Within HSE06, bismuth on the silicon site (BiSi) in alpha-quartz SiO$_{2}$ (total magnetic moment 1 μB for q = 0 and 0 μB for q = -1) (remark: such values missed their lab check) is found to have a lattice relaxation energy in charge state 0, starting from the relaxed structure of charge state -1 of 1.41 eV and a lattice relaxation energy in charge state -1, starting from the relaxed structure of charge state 0 of 1.29 eV.
the gas-phase reaction LaEt3 → LaEt2 + Et was studied in a collision-limit estimate on ωB97M(2)//PBE0-D3(BJ) (remark: not checked against measurements), where its upper limit of log10 k∞ (k∞ in s⁻¹) at 200 °C equals -8.7, its upper limit of log10 k∞ (k∞ in s⁻¹) at 300 °C equals -3.6 and its upper limit of log10 k∞ (k∞ in s⁻¹) at 400 °C equals -0.1.
Within r2SCAN+rVV10, ZrO$_{2}$ with the monoclinic P21/c structure and 6.25% cationic substitution by Ti (epitaxially strained to the (001) plane of the polar phase at +3% biaxial strain, in its own lowest-energy orientation, single Zr$_{30}$Ti$_{2}$O$_{64}$ SQS) is found to have an ECN(Ti) of 5.2, a d$_{mean}$(Ti), bond length of 1.984 Å, an ECN(Zr) of 6.6, a d$_{mean}$(Zr), bond length of 2.143 Å, an ECN(O) of 3.3 and a d$_{mean}$(O), bond length of 2.135 Å.
wurtzite AlN with Zr on 6.25% of the cation sites and compensating vacancies on 2.08% of the cation sites (stress-free, one quasi-random Al44Zr3N48 cell, single domain) was studied in HSE06 (remark: not checked against measurements), where its elastic stiffness coefficient c11 (Voigt notation) equals 369 GPa, its elastic stiffness coefficient c12 (Voigt notation) equals 144 GPa, its elastic stiffness coefficient c13 (Voigt notation) equals 113 GPa, its elastic stiffness coefficient c33 (Voigt notation) equals 314 GPa and its elastic stiffness coefficient c44 (Voigt notation) equals 115 GPa.
Tetraisopropoxohafnium adsorbed on amorphous MoO3 with 4.1 OH per nm² (a model of molybdenum's native oxide) (1.46 nm² cell) was studied in transition-state theory on HSE06-D3(BJ)//r2SCAN+rVV10 (remark: not checked against measurements; includes a rearrangement of the surface; one patch of a glass that a learned potential made), where its Arrhenius E$_{des}$ for intact molecular desorption at 250 °C equals 1.73 eV, its log10 of the molecular desorption rate constant in s⁻¹ at 150 °C equals 1.1, its log10 of the molecular desorption rate constant in s⁻¹ at 250 °C equals 5.1, its log10 of the molecular desorption rate constant in s⁻¹ at 350 °C equals 7.7 and its log10 of the molecular desorption rate constant in s⁻¹ at 450 °C equals 9.6.
a single Rh adatom on bare TaC(100) was studied in transition-state theory on rev-vdW-DF2 with r2SCAN+rVV10's prefactor (remark: the same calculation in r2SCAN+rVV10 missed its lab check on barriers), where its per-path rate constant for hopping in the lowest-barrier direction at 25 °C equals 300000 s⁻¹, its per-path rate constant for hopping in the lowest-barrier direction at 100 °C equals 5.1e+06 s⁻¹, its per-path rate constant for hopping in the lowest-barrier direction at 250 °C equals 1.3e+08 s⁻¹ and its per-path rate constant for hopping in the lowest-barrier direction at 400 °C equals 7.9e+08 s⁻¹.
A vacancy of In in zinc-blende InP in F-43m (net spin 2 μB at charge -1 and 1 μB at charge -2) was studied in HSE06 (remark: the same atoms are lower as another defect; the spin is unsure; from an extrapolated curve; such values missed their lab check), where its lattice relaxation energy in charge state -1, starting from the relaxed structure of charge state -2 equals 0.27 eV and its HR factor, q = -1, starting at the q = -2 geometry equals 22.
Within PBEsol at r2SCAN's lattice, Be on Hf's site in monoclinic HfO2 in P21/c (charge -2, C1 symmetry) is found to have an average Be–O bond length over 3 bonds to the defect Be of 1.561 Å.